Within DFT-LDA, C₄H₁₂CdI₂N₄Se₄ (#43) is found to have a mh* (harmonic average over directions) of 2.226 mₑ. Within WC, AuAsSe (#11) (at 1.5 GPa) is found to have a computed band-gap energy of 0.00 eV. intermetallic Cu₂Pd₅ (#12) was studied in MACE-MPA-0 (machine-learned potential), where its lowest Γ-point phonon frequency excluding acoustic modes (imaginary reported as negative) equals 89.42 cm^-1. Within DFT (r2SCAN), the barium lithium hafnium selenide BaLi₂HfSe₄ (#121) is found to have a conduction-band effective mass of 0.85 mₑ. the beryllium mercury selenide Be₃HgSe₄ (#215) was studied in DFT-LDA, where its conduction-band effective mass equals 0.15 mₑ. Within WC, intermetallic Pd₇Cd (#225) is found to have a V/N of 15.1 Å³/atom. the bismuth telluride Bi₈Te₃ (#166) (-0.5% biaxial strain in the (0001) plane) was studied in DFT (PBEsol), where its V/N equals 33.9 Å³/atom. Within rev-vdW-DF2, TiMoS2Te2 (P-6m2) (+1.5% biaxial strain in the (0001) plane) is found to have a unit-cell parameter a of 3.487 angstrom, a lattice parameter c of 12.57 angstrom, a crystal density of 5.808 g/cc, a mean nearest-neighbour (NN) spacing of 2.605 angstrom, a shortest center-to-vertex distance in the Ti coordination polyhedron of 2.487 angstrom and a maximum first-shell bond length around titanium of 2.487 angstrom. the tantalum vanadium carbide TaV₂C₂ (#194) was studied in DFT (PBEsol), where its formation energy from the elements equals -0.41 eV/atom. intermetallic FePt₂Ni (#123) (+0.75% biaxial strain in the (001) plane) was studied in hybrid DFT (HSE06), where its net magnetic moment μ equals 1.42 μB/atom. GeSn3TeSe3 (Imma) (Imma order with 50% unlike pairs) was studied in SG4, where its computed band-gap energy equals 0.00 eV. the cesium sodium scandium chloride Cs₂NaScCl₆ (#123) (P4/mmm order with 67% unlike pairs) was studied in optB86b-vdW (remark: doubtful: it includes the strain energy of another functional's geometry), where its energy relative to the Fm-3m ordering equals 37.33 meV per atom. Within DFT (PBEsol), Co3Pt3Cu (Cm) is found to have a V/N of 12.8 Å³/atom. Within optB88-vdW, C₃S₈ (#2) is found to have a computed smallest valence-to-conduction band gap at the same k-point of 1.565 eV. Within hybrid DFT (HSE06), intermetallic AuAg₂In₂ (#107) is found to have a formation energy from the elements of -0.07 eV/atom. In₃GaAs₂Sb₂ (#156) was studied in MACE-MPA-0 (machine-learned potential), where its V/N equals 31.5 Å³/atom. Tl₂Ag₂SeS (#119) was studied in optB88-vdW (remark: doubtful: it includes the strain energy of another functional's geometry), where its energy relative to the P4mm ordering equals -1.527 meV per atom. Within DFT (r2SCAN), the sodium iridium bromide Na₂IrBr₆ (#225) is found to have a crystal density of 4.587 g/cc, a mean nearest-neighbour (NN) spacing of 2.716 angstrom, a unit-cell parameter a of 10.13 angstrom and an average Na-site bond length (12 nearest neighbors) of 3.582 angstrom. Within DFT (PBEsol), the tungsten germanide WGe₂ (#139) (+1.2% biaxial strain in the (001) plane) is found to have a V/N of 15.2 Å³/atom. the lanthanum palladium manganese germanide LaPdMnGe₂ (#119) (spins up-up-down) was studied in MS-PBEl, where its mean density of states in a window of roughly ±0.4 eV centred on EF equals 0.412 states/eV per atom, its near-EF spin polarization equals 1.52 % and its largest on-site spin moment equals 3.698 μB. intermetallic Ta₂NbMo₅ (#139) was studied in hybrid DFT (HSE06), where its V/N equals 16.2 Å³/atom. Sr3Hf2S7 (I4/mmm) was studied in hybrid DFT (HSE06), where its formation energy from the elements equals -1.94 eV/atom. Within TPSS, intermetallic ZrAg₅ (#123) is found to have a reflectance at 589 nm of 73.84 %, a refractive index n (λ = 589 nm) of 1.376, a 589 nm extinction coefficient of 3.923, a refractive index n (λ = 193 nm) of 1.035 and a 193 nm extinction coefficient of 1.468. Within mTASK, Fe2Pt3Pd7 (C2/m) is found to have a net magnetic moment μ of 0.84 μB/atom.